Calculated properties

Crystal, Method, Lattice parameter a [Å], Density [g/cc], Average nearest-neighbour interatomic distance [Å], Average distance from Pt to its 8 nearest neighbors [Å], lab value
half-Heusler YbPtSb, DFT-r2SCAN, 6.571, 11.47, 2.846, 2.846, "a = 6.462 Å (half-Heusler MgAgAs type, single crystal, X-ray diffraction)"